Simulation summary

- TiMgSc$_{2}$O (P4/mmm, No. 123): DFT-r2SCAN wavelength of the dip in R(λ) 550 nm, reflectance at the dip 44 %
- BiPd$_{2}$La (P6$_{3}$/mmc, No. 194): DFT-r2SCAN wavelength of the dip in R(λ) 620 nm, reflectance at the dip 27 %
- AuTi$_{4}$C$_{2}$Sb (P$\bar{6}$m2, No. 187): DFT-r2SCAN wavelength of the dip in R(λ) 460 nm, reflectance at the dip 42 %
- AlFe$_{2}$Si (Fm$\bar{3}$m, No. 225): DFT-r2SCAN wavelength of the dip in R(λ) 420 nm, reflectance at the dip 40 %
- BaRhPdSb2 (P4/nmm): DFT-r2SCAN wavelength of the dip in R(λ) 450 nm, reflectance at the dip 27 %
- Co$_{2}$As (Fm$\bar{3}$m, No. 225): DFT-r2SCAN wavelength of the dip in R(λ) 430 nm, reflectance at the dip 43 %
- Ir$_{2}$MgLa$_{2}$ (C2/c, No. 15): DFT-r2SCAN wavelength of the dip in R(λ) 520 nm, reflectance at the dip 47 %
- tetragonal Mn3Ge (I4/mmm): DFT-r2SCAN wavelength of the dip in R(λ) 410 nm, reflectance at the dip 47 %
- Hg$_{4}$SrBa (P6/mmm, No. 191): DFT-r2SCAN wavelength of the dip in R(λ) 430 nm, reflectance at the dip 36 %
- CuBaSb (P6$_{3}$/mmc, No. 194): r2SCAN+rVV10 wavelength of the dip in R(λ) 410 nm, reflectance at the dip 33 %
- Sn$_{3}$Sr$_{2}$Ge (Pmm2, No. 25): DFT-r2SCAN wavelength of the dip in R(λ) 680 nm, reflectance at the dip 39 %
- Al$_{5}$Pd$_{4}$Rh (P4/mmm, No. 123): DFT-r2SCAN wavelength of the dip in R(λ) 470 nm, reflectance at the dip 21 %
- ReTaSi (P$\bar{6}$2m, No. 189): DFT-r2SCAN wavelength of the dip in R(λ) 730 nm, reflectance at the dip 43 %
- Sn$_{6}$NiBa$_{2}$ (P$\bar{3}$m1, No. 164): DFT-r2SCAN wavelength of the dip in R(λ) 520 nm, reflectance at the dip 51 %
- VTiZr$_{2}$ (Fm$\bar{3}$m, No. 225): DFT-r2SCAN wavelength of the dip in R(λ) 520 nm, reflectance at the dip 43 %
- Bi$_{2}$HfSr (R$\bar{3}$m, No. 166): r2SCAN+rVV10 wavelength of the dip in R(λ) 560 nm, reflectance at the dip 33 %
- C14 Laves phase DyMg2 (P63/mmc): DFT-r2SCAN wavelength of the dip in R(λ) 550 nm, reflectance at the dip 47 %
- Hf3ZrRh4 (R-3m): DFT-r2SCAN wavelength of the dip in R(λ) 440 nm, reflectance at the dip 33 %
- InTiHf$_{2}$N (P4/mmm, No. 123): DFT-r2SCAN wavelength of the dip in R(λ) 610 nm, reflectance at the dip 44 %
- SnBa$_{2}$GeN (P2$_{1}$/m, No. 11): r2SCAN+rVV10 wavelength of the dip in R(λ) 410 nm, reflectance at the dip 30 %
- TlMgSm (P$\bar{6}$2m, No. 189): DFT-r2SCAN wavelength of the dip in R(λ) 390 nm, reflectance at the dip 49 %
- Y3AuN (Pm-3m): DFT-r2SCAN wavelength of the dip in R(λ) 670 nm, reflectance at the dip 33 %
- CuMn$_{2}$Ti$_{3}$ (P4/mmm, No. 123): DFT-r2SCAN wavelength of the dip in R(λ) 470 nm, reflectance at the dip 41 %
- HoCoGa5 (P4/mmm): DFT-r2SCAN wavelength of the dip in R(λ) 620 nm, reflectance at the dip 51 %
- Y$_{5}$SbSe$_{4}$ (Immm, No. 71): r2SCAN+rVV10 wavelength of the dip in R(λ) 540 nm, reflectance at the dip 14 %
- Sc$_{6}$As$_{2}$Te$_{3}$S (C2/m, No. 12): DFT-r2SCAN wavelength of the dip in R(λ) 490 nm, reflectance at the dip 29 %
- AuAlSe2 (P21/m): r2SCAN+rVV10 wavelength of the dip in R(λ) 520 nm, reflectance at the dip 18 %
- MgNbPd4 (C2/m): DFT-r2SCAN wavelength of the dip in R(λ) 720 nm, reflectance at the dip 55 %
- InAu$_{4}$Mg$_{2}$La (R$\bar{3}$m, No. 166): DFT-r2SCAN wavelength of the dip in R(λ) 740 nm, reflectance at the dip 60 %
- LaZnSn2 (P4/nmm): DFT-r2SCAN wavelength of the dip in R(λ) 450 nm, reflectance at the dip 50 %
- AlCu$_{3}$Y$_{2}$Ge$_{4}$ (P$\bar{4}$m2, No. 115): DFT-r2SCAN wavelength of the dip in R(λ) 420 nm, reflectance at the dip 52 %
- PdY$_{3}$Te$_{2}$ (C2/m, No. 12): r2SCAN+rVV10 wavelength of the dip in R(λ) 710 nm, reflectance at the dip 22 %